Computed values

PBEsol gives a (10-10)-oriented surface of Cs2InBiI6 (R-3, No. 148) (10.2 Å thick film) a conduction band minimum below the vacuum level of 4.10 eV.

rVV10 predicts that a freestanding sheet of MoTlOI4 (C2, No. 5) (1 monolayer) (remark: not the ground state) has a conduction band minimum below the vacuum level of 5.36 eV.